Simulation summary

r2SCAN+rVV10 on rescaled r2SCAN geometries run on Mo₃Al [Pm-3n], helium trapped by the molybdenum vacancy, He next to 10 Mo and 4 Al (remark: not checked against measurements) finished: binding energy of interstitial helium to the vacancy excluding ZPE (positive for attraction) = 3.62 eV, energy released when the vacancy captures an interstitial He atom (positive if exothermic, with r²SCAN zero-point correction) = 3.63 eV
r2SCAN+rVV10 on rescaled r2SCAN geometries run on ZrN [Fm-3m], helium trapped by the nitrogen vacancy, He next to 3 Zr and 3 N (remark: not checked against measurements) finished: binding energy of interstitial helium to the vacancy excluding ZPE (positive for attraction) = 0.82 eV, energy released when the vacancy captures an interstitial He atom (positive if exothermic, with r²SCAN zero-point correction) = 0.85 eV